Ta_5 on single-layer MoS2, unreacted with the surface | GGA-PBEsol (remark: the same calculation in r2SCAN+rVV10 missed its lab check; rests on an intact structure that is metastable against reacting with the surface) | energy of the heaped or upright form less the flat-lying form: -1.26 eV
β-Si3N4(0001) with 6.0 OH and 6.0 NH per nm², reaction O-H* + Ru(acac)2(CO)2 → O-Ru(acac)(CO)2* + Hacac (Ru(acac)2(CO)2 = bis(acetylacetonato)dicarbonylruthenium), 1.50 nm² cell, gas at 10 Pa | transition-state theory on optB88-vdW//r2SCAN+rVV10 (remark: r2SCAN+rVV10 missed its lab check on sticking probabilities; the saddle may be that of another motion; the slab has a lower form) | k_B T² d ln k/dT for the reaction from the adsorbed state at 250 °C: 1.10 eV | lg(k/s⁻¹) for the reaction starting from the adsorbed state, 250 °C: 2.6 | log10 k_r (reverse reaction, k_r in s⁻¹) at 250 °C: 9.8 | log10 of the reactive sticking coefficient at 250 °C: -7.8
near-interface regular In–O bond, a-Al2O3 on a-InGaZnO4, 3.3 Å into the amorphous InGaZnO4 from interface 2, total charge 0, reaction: In-O + HF → In-F + H-O | r²SCAN (remark: one path at one site in one model; more than one step, with one saddle converged; not checked against measurements) | TS energy referenced to the separated reactants, neutral site and gas-phase HF: -0.11 eV
adsorbate-free Si(100) with buckled Si-Si dimers in a p(2×2) arrangement, C atom (bonded to 3 H and N; one of 4 alike) of intact adsorbed SiH2(NMe2)2, coverage 0.85 per nm² | r2SCAN+rVV10 (remark: partly dissociated, with a bond stretched by over 18%) | C–H bond length: 1.09 Å | C–N bond length: 1.48 Å | z coordinate relative to the highest non-hydrogen atom of the slab without adsorbate: 2.5 Å